Calculations on a P dopant on a Se site (PSe) (3-fold site) in CdPbSe2 (space group R3m) (1 of 14 replaced) with vdW-DF-cx yield a total spin moment per cell of 0.961 μ_B and a largest on-site spin moment of 0.503 μ_B.

Calculations on the (10-10) facet of Cu2Au7 (space group P-62m) (20.0-Å-thick slab) with PET-OMAD-S (machine-learned potential) yield a γ_surf of 1.2 J m⁻².

With PET-OMAD-S (machine-learned potential), we obtain for a neutral missing Ru atom (VRu) (6-fold site) in Ru7Ta6 (space group R-3m) (52-atom supercell, Ta-rich conditions) a ΔE_f of 1.8 eV.

With OFR2, we obtain for the (100) facet of Al2Cu2Ag (space group P4/mbm) (10.7-Å-thick slab) a WF of 4.4 eV.